First-principles data

We ran DFT-r2SCAN on the (100) facet of CuSiTi (space group Pnma) (terminated by Ti over Cu) and found that its isotropic part of the surface stress tensor (positive for tension) is -0.9 N/m. When the (001) facet of scheelite O₄SrW (terminated by 2 O over SrW) is calculated with DFT-r2SCAN, the computed electronic band gap of the surface is 4.97 eV. When the (111) surface of C8H10BaN2O7 (space group C2/c) (ending in 2 H (out of CH4O2) over O, half a plane of H, CH2O2 (out of CH4O2) and H, from the bulk band edges) is calculated with r2SCAN+rVV10, the EA is 2.21 eV. When the (0001) facet of Ag₅Eu (space group P6/mmm) (terminated by EuAg₂ over 3 Ag) is calculated with DFT-r2SCAN, the work function is 3.80 eV. When the Al_Si defect in olivine-type Mg₂Se₄Si is calculated with r2SCAN with HSE06 band edges (remark: further charges may be stable), the emission bandwidth at 300 K for electron capture by a center of charge 0 is 0.42 eV. When TiVTe4 (space group C2/m) is calculated with r2SCAN+rVV10, the layer thickness d (between outermost atomic centres) is 3.47 Å, the interlayer distance in the bulk crystal is 6.60 Å and the shortest interlayer contact is 3.84 Å. When the (112̄0) facet of Mg₂NbO₆Sc (space group R3) (terminated by O over 2 O, from the bulk band edges) is calculated with DFT-HSE06, the EA is 2.69 eV. We ran DFT-HSE06 on the (010) facet of BaS₅Sn₂ (space group Pccn) (terminated by BaS over S, from the bulk band edges) and found that its E_vac − E_VBM is 5.23 eV. We ran RPA+ on HSE06's orbitals on germanium hopping between interstitial positions in wurtzite OZn (+2 charge state) (remark: In r2SCAN a form with the displaced host atom further from the guest, or the host further rearranged, lies up to 0.3 eV below the lowest compact form; this method missed its lab check) and found that its migration energy within the (0 0 1) plane is 0.74 eV. When the (001) facet of OSi₂Sr₆ (space group P2₁/c) (terminated by a half-occupied layer of O over 2 Sr) is calculated with DFT-r2SCAN, the vertical relaxation of surface oxygen (negative towards the centre of the slab) is -0.42 Å. We ran r2SCAN with HSE06 band edges on the Li_Mg defect in Ga₄MgO₇ (space group C2/c) (remark: further charges may be stable) and found that its acceptor ionization energy (−/0) is 1.64 eV and its transition level ε(−/0) measured down from the CBM is 2.86 eV. We ran DFT-r2SCAN on the (101̄0) facet of As₂CrTi (space group P3̄m1) (terminated by As over Cr) and found that its work function is 4.99 eV.